First-principles data

formula	symmetry	case	theory	remark	result
SiGe9	I-4m2	-	GFN1-xTB (tight binding)	-	volume per atom 24.1 Å³ per atom
ZrTl₂Br₅I	I4mm	-	G0W0+BSE	-	binding energy of the lowest zero-momentum exciton 1.090 eV; spectral position of the lowest-energy bright exciton 3.134 eV; n(589 nm) with excitonic effects 2.155
LuAu2In2	I4/mmm	on the lattice of LaAu2In2	HSE12	-	electronic DOS in a window of about ±0.2 eV centered on the Fermi energy 0.372 states/eV per atom
C11b Cr2Al	I4/mmm	+2% uniaxial strain along [100]	LDA	-	electronic DOS in a window of about ±0.2 eV centered on the Fermi energy 0.833 states/eV per atom; mean carrier speed at the Fermi energy 2.766 10⁵ m/s; strain energy per atom 4.467 meV per atom; uniaxial stress (tension positive) 5.946 GPa
BiSeO	I4/mmm	-	LDA	-	softest optical mode frequency at q = 0 (negative if unstable) 56.75 cm⁻¹
VInSe₂	P6̄m2	-	HSE06	-	volume per atom 21.1 Å³ per atom
RhTaGe	F4̄3m	-	PBEsol+DMFT	-	largest long-lived d-shell local moment in the paramagnetic state 0.000 μ_B; largest instantaneous d-shell magnetic moment 1.228 μ_B
Pb6SeTe5	C2/m	-	PBEsol	doubtful	hole effective mass mh* harmonically averaged over directions 0.103 m_e